galena (PbS) (Fm-3m); HSE06+D3; enthalpy of formation: -0.60 eV per atom; vs experimental value: formation enthalpy = -100.4 kJ/mol (298 K)
Re6OsIr (P-3m1, #164), (0001) surface; r2SCAN; surface formation energy: 2.86 J/m^2
GaAl4As5 (R3m); r2SCAN+rVV10; D_calc: 4.04 g/cm3; E_hull (compound itself excluded from the hull): 4 meV atom⁻¹; cohesive energy: 3.90 eV per atom
KSbSeS (P1, #1); r2SCAN+rVV10; calculated minimum vertical gap between the valence and conduction bands: 1.48 eV
AgCu2Sc3Se6 (C2/m); r2SCAN; total magnetic moment per atom: 0.00 μ_B/atom
Cs2Sn2S3 (I213, #199); r2SCAN; total magnetic moment per atom: 0.00 μ_B/atom
potassium triselenide (Cmc21, #36); an independent-particle absorption spectrum (r2SCAN+rVV10, shifted to HSE06's gap) (remark: by direct transitions alone, 0.13 eV above the indirect gap); absorption onset (α = 1 μm⁻¹): 1.64 eV
Sc3Au3Sb4 (I-43d, #220); r2SCAN; mean linear thermal expansion coefficient at 300 K within the full quasi-harmonic approximation (r2SCAN): 16.5 ×10⁻⁶ K⁻¹; proportion of the positive part of the thermal expansion coefficient α at 300 K cancelled by phonons with Grüneisen parameter γ < 0, from the r2SCAN functional: 0.00 %